Computed values

## Zr3N2 (R-3c)
r²SCAN results
average DOS within approximately ±0.4 eV of the Fermi level: 0.434 states/eV per atom

## L12 Ni3Co, neutral V_Ni, 32-atom simulation cell
PBEsol results
average DOS within approximately ±0.4 eV of the Fermi level: 1.402 states/eV per atom
degree of spin polarisation around EF: -72.13 %
total spin moment per cell: 28.61 μ_B
maximum site-projected spin moment: 1.739 μ_B

## ordered W0.5Mo0.5Te2, As_Te (site 4 of 4) in a sheet, 6.25% As doping
PBEsol results
average DOS within approximately ±0.4 eV of the Fermi level: 0.311 states/eV per atom

## Al3Ni2Co (#164), Cu_Co, substituted fraction x = 1/6
PBEsol results
average DOS within approximately ±0.4 eV of the Fermi level: 0.525 states/eV per atom